1. α-cristobalite SiO2(101) with 4.9 single silanols per nm², C atom (in CH3Cl3Mo; bonded to 3 H and Mo) of the adsorbed product of the step O-MoCl4* + AlMe3 → O-MoMeCl3* + AlMe2Cl (earlier: MoCl5 binds at O-H and loses Cl as HCl), coverage 0.61 per nm²: PBEsol ΔSCF on r²SCAN+rVV10 geometries (remark: not checked against measurements; the product may have lower forms) C 1s binding energy shift relative to C bonded to 3 H and Al in gas-phase trimethylaluminum 0.48 eV